Simulation summary

rhombohedral bismuth triselenide, Cl interstitial defect; r²SCAN+rVV10; net atomic charge of Cl from Bader analysis, defect charge state +1: -0.58 e